a Si dangling bond (backed by three O) with added F near the interface of nitrided SiO2 on Si(110) (6.1 Å into the amorphous SiO2 from interface 1) was studied in hybrid DFT (HSE06) (remark: one site in one model; the site was built around H, so may be tight; a lower structure may be missing; not checked against measurements), where its F binding energy, E_F at the top of the Si valence band, reference interstitial F 5.9 Å into amorphous SiO₂, positive when bound equals 3.92 eV, its E_B for F relative to F_i 5.9 Å into a-SiO₂ (E_F at Si midgap, E_B > 0 bound) equals 3.72 eV and its fluorine binding energy relative to the interstitial 5.9 Å inside amorphous SiO₂, with the Fermi level at the silicon conduction band minimum (positive if bound) equals 3.16 eV.
Within hybrid DFT (HSE06), C_Si–Hf_Si in β-silicon nitride (charge +1, spin 1/2, about C1 symmetry, nucleus: N with 2 Si at 1.73 Å, with the most spin) is found to have a ¹⁴N isotropic hyperfine coupling constant of 24.3 MHz, a ¹⁴N anisotropic hyperfine constant b (A∥ = a + 2b) of 36.4 MHz, a ¹⁴N NQCC of 4.95 MHz, a η of 0.62, a N↑ − N↓ in the atom's Voronoi cell of 0.760 electrons and a PAW-sphere s spin population of the atom of 0.018 electrons.
An O atom (bonded to 1 In and 3 Zn; 2.82 Å from the defect) at interstitial H (charge -1; as H on metal; nearest metals Zn at 1.6 Å, Zn at 1.9 Å, In at 2.0 Å, Zn at 2.2 Å and In at 3.4 Å) in a-InGaZnO (In:Ga:Zn = 5:1:6) was studied in HSE06 on r2SCAN geometries (remark: such values missed their lab check; a learned potential made the glass; usually not the lowest form at this charge), where its C_Q (e²qQ/h) of ¹⁷O equals -1.39 MHz.
N-site Se at an a+c mixed threading dislocation (TMD) in aluminum nitride (P6₃mc) (1/3⟨11-23⟩(11̄00) slip system, dislocation line along [0001], lowest-energy core configuration found, 1 defect per 10.0 Å of dislocation length) was studied in HSE06 on r2SCAN geometries (remark: the same calculation in r2SCAN missed its lab check in Si; the core shifts or is rebuilt, so it depends on the defects' spacing; may not be converged with the cell's size), where its binding energy to the dislocation (positive = attractive) for a mid-gap Fermi level, charge state 0 at the core and +1 in the bulk equals 3.29 eV, its dislocation binding energy of the defect with charge +1, positive if attractive equals 3.10 eV and its dislocation binding energy of the defect with charge 0, positive if attractive equals 5.72 eV.
Within hybrid DFT (HSE06), Sc_Hf–Sr_Hf in HZO (Pc) (polar orthorhombic phase, Hf and Zr in alternate (001) planes, charge 0, spin 1/2, about C1 symmetry, nucleus: Hf with 7 O at 2.02 to 2.24 Å, 2.1 Å from the atom with the most spin) (remark: a lower, rearranged state exists; the isotropic part lacks core polarization) is found to have a ¹⁷⁷Hf isotropic hyperfine parameter a_iso of -25.4 MHz and a ¹⁷⁷Hf anisotropic hyperfine parameter b (A∥ = a + 2b) of -0.82 MHz.
Within RPBE at r2SCAN's lattice, Si_La–Oᵢ in hexagonal lanthanum oxide (charge -1, at a 4-fold site of O, C1 but nearly Cs symmetry, local vibrational mode: the 3rd highest of 5) (remark: its lab check passed, but had no case like this; the structure may be metastable in r2SCAN) is found to have a harmonic wavenumber ν̃ of 768 cm⁻¹.
An O atom (bonded to 2 In and 1 Ga at 1.86 to 2.14 Å) in In-Ga-O in the amorphous phase (In:Ga at. ratio 2:1) (defect-free, melt-quenched sample 8) was studied in r2SCAN with semicore states (remark: such values missed their lab check; a learned potential made the glass), where its C_Q (e²qQ/h) of ¹⁷O equals 5.34 MHz.
The band of the bend of GeH bonded to three Si (2 modes per cell) at the reacting site before the step Br* + H* → HBr(g) (at neighbouring atoms of two dimers in one row (Ge-Br and Ge-H)) on otherwise H-terminated Si(001)-2×1 (2.4 nm² surface cell) was studied in r2SCAN+rVV10, where its intensity-weighted centroid of the harmonic frequencies equals 561 cm⁻¹ and its harmonic frequency with H replaced by D equals 400 cm⁻¹.
Within r2SCAN molecular dynamics, a recoiling W atom in WS2 (2H polytype, bonded to 6 S, 150-atom cell at 0 K, at r2SCAN+rVV10's lattice, kicked about 3° off [10-10], 65° from pointing at a bonded neighbour, on a line that passes 1.4 Å from the W atom 2.8 Å ahead) is found to have a peak displacement of the struck atom (88.7 eV recoil) of 5.05 angstrom and a peak displacement of the struck atom (106 eV recoil) of 6.09 angstrom.
adsorbed HI on Si/Ti-terminated Ti₅Si₃(0001) was studied in detailed balance with unit sticking on rev-vdW-DF2 (remark: this method missed its lab check on binding energies; the program warned about an electronic state; some starts fell apart, so it may be short-lived), where its log10 k_des (s⁻¹) at 200 °C equals 6.2, its log10 k_des (s⁻¹) at 300 °C equals 7.7 and its log10 k_des (s⁻¹) at 400 °C equals 8.7.
the first intermediate in the aqueous cleavage of the Si-H bond of Si(OH)3-H by acid hydrolysis with H3O⁺ (3 further explicit waters, etchant at 1 mol/L, associative path; at this point: adduct) was studied in B3LYP-D4/C-PCM, where its Si-H bond distance (bond to the leaving group) equals 1.464 angstrom.
The O primary knock-on atom (PKA) in IGZO (layered Ga/Zn-ordered structure (b < a < c), 1 Ga + 3 In bonded neighbours, 182-atom box, T = 0 K, kick tilted about 3° from [1̄00], 28° off the nearest bond direction, miss distance 1.1 Å to the In atom 2.0 Å ahead, single 22.6 eV run) was studied in r2SCAN molecular dynamics (remark: may be off, as a trajectory didn't conserve energy well), where its PKA displacement at t = 311.6 fs equals 2.17 angstrom.
Within DFT (PBEsol), a 6-atom Pt cluster on Rh(111) (unreacted with the surface) (remark: the same calculation in r2SCAN+rVV10 missed its lab check; a larger cell may hold a lower, longer shape) is found to have an energy of the non-flat (heaped or upright) geometry referenced to the flat-lying geometry of 1.24 eV.
Within r2SCAN+rVV10, the band of the up-and-down vibration of H bonded to three Ru (the lower in wavenumber of 2 such; one mode per cell) at the reacting site after the step SiH2* → SiH* + H* (earlier: SiH4 dissociates at its bond to H, then the fragment gives H to the face) on uncovered (0001) face of ruthenium (1.0 nm² surface cell) (remark: such values missed their lab check in r2SCAN+rVV10; one H had left the Si atom beforehand, which the equation doesn't show; the product may have lower forms) is found to have a band position (harmonic approximation) of 1155 cm⁻¹ and a harmonic frequency with H replaced by D of 817 cm⁻¹.
The reaction Si-Si + H2 → Si-H + H-Si of one molecule with one Si-Si bond in amorphous SiOₓ with x = 1.5 (modelled as Si44O66) (at one 2.36 Å bond picked for a low transition state and for a low product, with the attacked Si bonded to 2 O and 2 Si, and the leaving Si to 2 O and 2 Si at angles of 100°, 101° and 108° to the bond) was studied in r2SCAN on r2SCAN+rVV10 geometries (remark: not checked against measurements; the glass is a bond-switching model), where its energy of the molecular precursor state relative to the gas-phase molecule plus the empty glass equals 0.42 eV.
An In atom (bonded to 6 O; to 5 O without the defect; 2.35 Å from the defect) at an O vacancy (charge +2; the missing O was bonded to 1 In and 2 Ga; nearest metals Ga at 1.7 Å, In at 2.3 Å, Ga at 2.9 Å, Ga at 3.0 Å and In at 3.5 Å) in a-InGaZnO (In:Ga:Zn = 3:2:1) was studied in LAK on r2SCAN geometries (remark: such values missed their lab check, which had only other elements; a learned potential made the glass), where its ¹¹⁵In NMR quadrupolar coupling parameter C_Q equals -140 MHz.
Within rev-vdW-DF2, an ordered monolayer of the carboxylic acid C11H5F17O2 (R-COOH → RCOO* + ½ H2, R = 1H,1H,2H,2H-perfluorodecyl) on bare Pt(111) (3.75 molecules per nm², 1 per cell) (remark: this kind of calculation missed its lab check; such changes were mostly too negative) is found to have a ΔWF upon coating of 0.13 eV.
A Ga atom (neighbours O at 1.84, 1.87 and 1.87 Å; H at 1.56 Å; nearest metal Zn at 3.08 Å; 1.56 Å from the defect) at an O vacancy holding one H (charge +1; as H on metal; the missing O was bonded to 2 Ga and 1 Zn; nearest metals Ga at 1.8 Å, Zn at 2.1 Å, Ga at 2.7 Å, Ga at 3.6 Å and Ga at 3.6 Å) in Ga-Zn-O in the amorphous phase (Ga:Zn at. ratio 2:1) was studied in DFT (r2SCAN) (remark: not checked against measurements; a learned potential made the glass; without the cell's charged background, about 0.2 eV higher per unit of positive charge; with the core hole its sign may differ), where its initial-state chemical shift of the Ga 1s binding energy from its mean in the defect-free film equals -0.09 eV and its defect-induced initial-state shift in the Ga 1s binding energy of the same atom equals 0.01 eV.
Within HISS, F_O–Hf_Si in α-quartz silica (P3₂21) (total spin moment of 1 μB in the 0 charge state and 0 μB in the -1 charge state, with a metastable structure in the -1 charge state) (remark: it has rearranged away from the named sites; one charge is never the lowest (negative U); such values missed their lab check) is found to have a classical (Franck-Condon) emission energy for radiative electron capture at charge 0 of 1.48 eV, an optical ionization energy (vertical) for electron detrapping from charge -1 of 5.57 eV, a vertical emission energy for radiative hole capture at charge state -1 of 3.40 eV and a vertical valence-band-to-defect transition energy, initial charge 0 of 7.50 eV.
Within HISS, S replacing a dangling-bond N atom whose three back-bonds go to Ga, near the Si₃N₄/GaN interface on the polar faces of GaN (in the GaN, 1.0 Å away from interface 2 with Si₃N₄, nitrogen face (0001̄)) (remark: one site in one model; the carrier is trapped on other atoms nearby; the same calculation in HSE06 missed its lab check) is found to have a trap energy E_T − E_V for the +2/+1 transition, with respect to the GaN valence band of 0.84 eV.
An O atom (bonded to 1 In and 3 Zn; 3.24 Å from the defect) at an O vacancy with one H 2.8 Å away (charge -1; as H on metal; the missing O was bonded to 3 In; the metals nearest to the vacant site are In at 1.4 Å, Zn at 2.0 Å, Zn at 2.4 Å, In at 2.5 Å and Zn at 3.2 Å) in In-Zn-O in the amorphous phase (In:Zn at. ratio 2:1) was studied in DFT (r2SCAN) (remark: such values missed their lab check; a learned potential made the glass; the structure isn't a minimum in HSE06; it may ionize in a larger cell; metals trap two of the electrons, and in HSE06 such forms are almost never as stable as charge +1), where its C_Q (e²qQ/h) of ¹⁷O equals -3.32 MHz and its quadrupole asymmetry parameter η equals 0.55.
Within r2SCAN+rVV10, SiH3(NMe2) adsorbed on fluorinated bixbyite Y2O3(111), with 9.3 F per nm² (coverage 0.52 per nm², intact) (remark: one of several forms of this termination) is found to have a surface preparation energy (distortion to the adsorption geometry) of 0.67 eV, an energy cost of distorting the adsorbate from its free geometry to its adsorbed geometry of 2.63 eV, an interaction energy of adsorbate and substrate frozen in their adsorbed geometries of -4.46 eV and a nonlocal vdW term of the adsorption energy of -0.40 eV.
Within LAK on r2SCAN+rVV10 geometries, WS₂ (2H polytype, P63/mmc) containing 7.7×10²⁰ Sb atoms per cm³ on 2.08% of its S lattice sites (layered crystal in bulk form, neutral dopant superlattice, r2SCAN+rVV10 cell parameters of the undoped host, SOC excluded) (remark: not checked against measurements) is found to have an energy shift on doping of the lowest component of the split conduction band minimum of -0.003 eV, a CB-edge spectral weight in the lowest split level of 86 %, a shift of the second-lowest split CBM level upon doping of 0.110 eV and a spectral weight (split conduction band edge, 2nd-lowest level) of 10 %.
Within binary-encounter-Bethe (BEB) theory on G0W0 levels//ωB97X-D3(BJ), gaseous BH(NMe2)2 (name: bis(dimethylamino)borane) (remark: not checked against measurements) is found to have an electron ionization (EI) cross-section peak energy of 74 eV.